First-principles data

HfFe3 [R-3m]
functional: r2SCAN+rVV10
volume: 13.9 Å³ per atom

BiIn2GaO6 [R3, rhombohedral]
functional: DFT (PBEsol)
calculated band gap: 1.69 eV

rock salt vanadium nitride, constrained to the TiN lattice
functional: DFT-LDA
calculated band gap: 0.00 eV
observed: unstrained VN (NaCl type, Fm-3m): band gap = 0 eV (a metal, no gap)

hexagonal GeSb4Te7 [P-3m1]
functional: vdW-DF-cx
formation energy: -0.14 eV per atom
observed: formation enthalpy = -135.32 kJ/mol (layered tetradymite-like, 298 K, silver-saturated, extrapolated from 455-505 K, EMF of galvanic cells)

BaPbF4 [P4/nmm]
functional: DFT-LDA
remark: doubtful: it includes the strain energy of another functional's geometry
formation energy: -3.24 eV per atom

Li2MnSnS4 [I-42m, tetragonal]
functional: DFT (PBE)
net magnetic moment: 0.62 μB per atom

ordered Sn0.875Si0.125 [P3m1, trigonal], under biaxial strain of +0.75% in the (10-10) plane
functional: PBE0
remark: doubtful: the step to a band edge, which was taken from another method's bands, may not hold here
calculated smallest direct gap: 0.306 eV

chromium tribromide [R-3, rhombohedral]
functional: rev-vdW-DF2
remark: doubtful
mean electron effective mass: 1.89 electron masses

ordered Al1.75In0.25NP [Cm, monoclinic], under biaxial strain of +1% in the (010) plane
functional: DFT-LDA
energy relative to the unstrained cell: 2.393 meV/atom
mean in-plane stress, positive in tension: 2.552 GPa

titanium dioxide-II [Pbcn, orthorhombic]
functional: vdW-DF-C09
lowest optical phonon at the zone centre (negative if imaginary): 152.9 cm⁻¹

manganese sulfide [Cmc21, orthorhombic], ε_[100] = -1.5%, uniaxial
functional: DFT (PBEsol)
largest spin moment on one atom: 3.763 μB
energy relative to the unstrained cell: 0.813 meV/atom
uniaxial stress, positive in tension: -0.721 GPa
observed: unstrained MnS (α, Fm-3m): ordered moment = 5 μB (for Mn, 4.2 K)

LaSb3O8 [Cm], on the lattice of LaBi3O8
functional: DFT (PBEsol)
hole mass (harmonic mean over directions): 1.382 m_e

W2Ga2BC [Amm2]
functional: DFT (PBEsol)
volume: 12.6 Å³ per atom

Ti6GaPb [P-6m2, hexagonal], under 2 GPa
functional: DFT-LDA
calculated band gap: 0.00 eV

wurtzite ZnO [P63mc]
functional: DFT (PBE)
remark: doubtful
static dielectric constant: 10.9
observed: static permittivity = 8.5 (wurtzite, averaged)

Sr2SnPbO6 [P4/mmm, tetragonal], under 2 GPa
functional: DFT (PBE)
lattice constant a: 4.173 Å
lattice constant c: 8.359 Å
density: 6.812 g/cm³
mean distance to the nearest neighbour: 2.231 Å
shortest distance from Sr to its first shell of neighbours: 2.904 Å
longest distance from Sr to its first shell of neighbours: 3.003 Å

Cd5MgS5Se [P3m1, trigonal]
functional: DFT (PBEsol)
mean electron effective mass: 0.13 electron masses

CsMo2Se6 [Fd-3m]
functional: DFT (PBE)
density of states within about 0.4 eV of the Fermi level: 0.817 states/eV per atom

PtNi3GeSi3 [Pm, monoclinic], ε_[100] = +3%, uniaxial
functional: DFT (PBEsol)
longest distance from Ni to its first shell of neighbours: 2.857 Å
mean transverse strain: -1.172 %

TiCoBi [F-43m, cubic], constrained to the ZrCoBi lattice
functional: DFT (PBEsol)
hole mass (harmonic mean over directions): 0.644 m_e
largest spin moment on one atom: 0.000 μB

SnHg2Zn2S5 [Imm2, orthorhombic]
functional: DFT (PBEsol)
formation energy: -0.48 eV per atom

CdSnO2 [P4/nmm, tetragonal]
functional: DFT (PBE)
density of states within about 0.2 eV of the Fermi level: 0.186 states/eV per atom

SbGaSe2Te, ultrathin sheet, in-plane ε_xx = ε_yy = +1%
functional: MACE-MPA-0 (machine-learned potential)
energy relative to the unstrained cell: 1.311 meV/atom
mean in-plane stress, positive in tension: 0.745 N/m

EuSrHfZrO6 [F-43m, cubic], under 4 GPa
functional: DFT (PBE)
volume: 14.0 Å³ per atom